Compound	System	Functional	Remark	Result
reaction Ni(iPr-dad)2* → Ni(iPr-dad)* + iPr-dad* on Ni/Si-terminated NiSi(111) precovered with 0.6 iPr-dad per nm²	1.54 nm² cell, iPr-dad: 1,4-diisopropyl-1,4-diazabutadiene	optB88-vdW//rev-vdW-DF2	the same calculation in rev-vdW-DF2 missed its lab check on clean surfaces' barriers; the layer rearranges into a higher form than its reference, and a lower one may exist; DFT didn't follow the whole path	E_a from the adsorbed reactant 0.56 eV
the reaction tmeda* → CH3N(CH2)CH2CH2N(CH3)CH3* + H* on Co/Si-terminated CoSi2(110)	tmeda: tetramethylethylenediamine	r²SCAN+rVV10//rev-vdW-DF2	the same calculation in rev-vdW-DF2 missed its lab check	E_a from the adsorbed reactant 0.99 eV; E_TS relative to the gas-phase reactant -0.72 eV
reaction H2* → 2 H* on Al-terminated γ-TiAl(110) precovered with 7.3 I per nm²	1.37 nm² cell	rev-vdW-DF2	this method missed its lab check on clean surfaces' barriers; the surface itself rearranges; the layer rearranges into a lower form than its reference; an adsorbed state may be short-lived; counts from the reactant's rearranged layer; the search may have missed a lower arrangement of the layer; may include a further rebuilding of the surface; the saddle is mainly another motion than the bond's breaking	E_a from the adsorbed reactant 0.82 eV; reverse barrier height, E_b,rev, from products at infinite separation on the surface 2.73 eV
the reaction HfH(NH)F* → HfHF* + NH* on Hf/N-terminated HfN(100)	-	rev-vdW-DF2	this method missed its lab check	E_a from the adsorbed reactant 2.40 eV
reaction Ir(EtCp)(cod)* → Ir(cod)* + (EtCp)* on Ir(100)	cod: 1,5-cyclooctadiene	r²SCAN+rVV10//rev-vdW-DF2	the same calculation in rev-vdW-DF2 missed its lab check; DFT didn't follow the whole path	E_a from the adsorbed reactant 0.09 eV; E_TS relative to the gas-phase reactant -2.14 eV
decomposition of adsorbed (CH3)2NNH2 to adsorbed N(CH3)2 and adsorbed NH2 on Ru(0001) with 9.8 preadsorbed O atoms per nm²	1.02 nm² cell	optB88-vdW//rev-vdW-DF2	the same calculation in rev-vdW-DF2 missed its lab check on clean surfaces' barriers	E_a from the adsorbed reactant 0.66 eV; ΔE_a,app (covered − clean), with gas-phase reference states 0.10 eV
the reaction SiI2N(CH3)2* → N(CH3)2* + SiI2* on Sc/Si-terminated ScSi(010) (axes c < a < b)	-	rev-vdW-DF2	this method missed its lab check; a reactant or product has no intact minimum; further bonds break past the saddle	E_a from the adsorbed reactant 0.74 eV
reaction TiCp2(NH)* → TiCp2* + NH* on N/Ti-terminated TiN(100)	-	rev-vdW-DF2	this method missed its lab check	E_a from the adsorbed reactant 2.48 eV
SiCl3–Cl bond-breaking step SiCl4* → SiCl3* + Cl* on Si-terminated NbSi2(10-12) with 6.5 CH3 nm⁻² preadsorbed	1.53 nm² cell	RPBE//rev-vdW-DF2	the surface itself rearranges; the barrier may be too high, as the path starts above the reactants' lowest state; may include a further rebuilding of the surface; the barrier may be too low, as DFT didn't follow the whole path; the reactant is unbound in this method, so this means little	E_a from the adsorbed reactant 1.95 eV
reaction Si3H8* → SiH3SiH2SiH2* + H* on Si-terminated tetragonal WSi2(112) precovered with 9.6 CO per nm²	1.24 nm² cell	RPBE//rev-vdW-DF2	the surface itself rearranges; the layer rearranges into a lower form than its reference; the layer has a lower arrangement that the search missed; counts from the reactant's rearranged layer; the top may be too high, as its layer is in a higher form than the reactant's; the search may have missed a lower arrangement of the layer; may include a further rebuilding of the surface; the layer is metastable; only an estimate, as no saddle converged; the reactant is unbound in this method, so this means little	E_a from the adsorbed reactant 1.65 eV
the reaction Ta(NH3)Cp2* → Ta(NH3)(Cp)* + (Cp)* on N-terminated ε-TaN(10-11)	-	RPBE//rev-vdW-DF2	a much lower path may exist; an earlier saddle may be higher; only an estimate, as no saddle converged	E_a from the adsorbed reactant 0.37 eV
the reaction MoH2(EtCp)2* → MoH2(EtCp)* + (EtCp)* on Mo(110) precovered with 9.1 H per nm²	1.75 nm² cell	r²SCAN+rVV10//rev-vdW-DF2	the same calculation in rev-vdW-DF2 missed its lab check on clean surfaces' barriers; an adsorbate's ring lies on the surface, and has nearly left its metal; only an estimate, as no saddle converged	E_a from the adsorbed reactant 0.56 eV
reaction Al(CH3CH(CH2)CH3)2(iPr-amd)* → Al(CH3CH(CH2)CH3)2* + iPr-amd* on Al-terminated NiAl(100)	iPr-amd: N,N'-diisopropylacetamidinate	rev-vdW-DF2	this method missed its lab check	E_a from the adsorbed reactant 0.23 eV; E_TS relative to the gas-phase reactant -1.83 eV
reaction Pt(CH3)3(Cp)* → Pt(CH3)3* + (Cp)* on Si-terminated PtSi(011) (axes b < a < c) precovered with 3.8 N(CH3)2 per nm²	1.58 nm² cell	rev-vdW-DF2	this method missed its lab check on clean surfaces' barriers; DFT didn't follow the whole path	E_a from the adsorbed reactant 1.22 eV; E_TS relative to the gas-phase reactant 0.71 eV
reaction Cu(hfac)(vtms)* → Cu(vtms)* + hfac* on Al-terminated θ-CuAl2(001) precovered with 1.6 CH3CH(CH2)CH3 per nm²	1.83 nm² cell, hfac: hexafluoroacetylacetonate, vtms: vinyltrimethylsilane, SiC5H12	optB88-vdW//rev-vdW-DF2	the same calculation in rev-vdW-DF2 missed its lab check on clean surfaces' barriers; the layer has a lower arrangement that the search missed	E_a from the adsorbed reactant 0.20 eV; E_TS relative to the gas-phase reactant -3.89 eV
the reaction Ta(CH3)3Cl2* → Ta(CH3)3Cl* + Cl* on Al-terminated Al3Ta(110) precovered with 17.2 Al per nm²	1.4 nm² cell	optB88-vdW//rev-vdW-DF2	the same calculation in rev-vdW-DF2 missed its lab check on clean surfaces' barriers	E_a from the adsorbed reactant 0.32 eV; E_TS relative to the gas-phase reactant -0.29 eV
bond-breaking step that turns adsorbed CH3CHCH2 into adsorbed CH3CHCH plus hydrogen adatom on Si/Ti-terminated Ti5Si3(0001)	-	RPBE//rev-vdW-DF2	the program warned about an electronic state	E_a from the adsorbed reactant 0.86 eV; E_TS relative to the gas-phase reactant -0.01 eV
the reaction Al(CH3)2Cl* → Al(CH3)2* + Cl* on Al-terminated Al3Ti(110) precovered with 10.0 Cl per nm²	1.4 nm² cell	RPBE//rev-vdW-DF2	the surface itself rearranges; the layer rearranges into a lower form than its reference; an adsorbed state may be short-lived; counts from the reactant's rearranged layer; may include a further rebuilding of the surface; the reactant is unbound in this method, so this means little	E_a from the adsorbed reactant 0.07 eV
reaction Al(N(CH3)2)2* → Al(N(CH3)2)* + N(CH3)2* on Al/Rh-terminated RhAl(110) precovered with 11.9 Al per nm²	1.01 nm² cell	RPBE//rev-vdW-DF2	-	E_a from the adsorbed reactant 1.00 eV; reverse barrier height, E_b,rev, from products at infinite separation on the surface 1.11 eV; ΔE_a,app (covered − clean), with gas-phase reference states 0.39 eV
loss of one O atom from adsorbed CCO to the Rh(100) surface, leaving C2* and O*	-	optB88-vdW//rev-vdW-DF2	the same calculation in rev-vdW-DF2 missed its lab check	E_a from the adsorbed reactant 2.55 eV
I transfer from adsorbed MoOI4 to the Mo/Si-terminated tetragonal MoSi2(110) surface to give MoOI3* and I*	-	rev-vdW-DF2	this method missed its lab check	E_a from the adsorbed reactant 0.18 eV; E_TS relative to the gas-phase reactant -6.35 eV
the reaction SiCl2F* → SiClF* + Cl* on Si-terminated HfSi(210) (axes b < c < a)	-	rev-vdW-DF2	this method missed its lab check	E_a from the adsorbed reactant 0.10 eV
elementary step cyclo[CH(SiCl)CHCHCHCH]_ads → Cp_ads + SiCl_ads at the silicon-terminated Mo5Si3(110) surface	-	r²SCAN+rVV10//rev-vdW-DF2	the same calculation in rev-vdW-DF2 missed its lab check	E_a from the adsorbed reactant 0.92 eV
bond-breaking step that turns adsorbed RuCl4 into adsorbed RuCl3 plus chlorine adatom on Al/Ru-terminated RuAl(110)	-	optB88-vdW//rev-vdW-DF2	the same calculation in rev-vdW-DF2 missed its lab check; it probably has a faster way to split	E_a from the adsorbed reactant 0.50 eV; E_TS relative to the gas-phase reactant -5.35 eV